With r2SCAN, we obtain for orthorhombic HfTaCo (Fmmm) a real part of the dielectric constant at a wavelength of 633 nm of -4.7 and an optical dielectric constant (imaginary part, 633 nm) of 26.